Simulation summary

When the (10-10) surface of Nb2C (space group P-3m1) (8.1 Å film) is calculated with DFT-PBE, the surface energy is 3.1 J/m².